## amorphous SiO2 with 4.1 OH per nm², reaction [C2H5O]* + MoCl5 → Cl* + [C2H5O]MoCl4 at a full inhibitor layer of ethanol (bound by EtOH + OH* → C2H5O* + H2O; 3.4 per nm²), less one molecule per cell,, 1.45 nm² cell, gas at 10 Pa
transition-state theory on r2SCAN+rVV10 results
remark: not checked against measurements; one patch of a glass that a learned potential made; the slab has a lower form; with estimated vibrations
log10(A / s⁻¹) for the reaction from the adsorbed state at 400 °C: 13.2
log10(k/s⁻¹) from the adsorbed state at 400 °C: 2.5

## bare W(110), reaction Mo(cht)(CO)3 → C10H7MoO3* + H* (by C-H scission; Mo(cht)(CO)3 = tricarbonyl(cycloheptatriene)molybdenum) at a full inhibitor layer of acetylacetone (enol) (bound by Hacac → C5H7O2* + ½ H2; 2.7 per nm²), 1.48 nm² cell, gas at 10 Pa
transition-state theory on r2SCAN+rVV10 results
remark: not checked against measurements; with estimated vibrations
log10(A / s⁻¹) for the reaction from the adsorbed state at 250 °C: 9.4
log10(k/s⁻¹) from the adsorbed state at 250 °C: -15.4

## clean Ru(0001), reaction HfCp(NMe2)3 → Hf(C5H5)(NMe2)2* + NMe2* (HfCp(NMe2)3 = (cyclopentadienyl)tris(dimethylamido)hafnium) at a full inhibitor layer of 1,3-dimethylimidazol-2-ylidene (bound by IMe → C5H7N2* + ½ H2; 3.8 per nm²), less one molecule per cell,, 10 Pa gas pressure, 1.57 nm² cell
transition-state theory on r2SCAN+rVV10 results
remark: not checked against measurements; with estimated vibrations
log10(A / s⁻¹) for the reaction from the adsorbed state at 250 °C: 8.4
log10(k/s⁻¹) from the adsorbed state at 250 °C: -17.8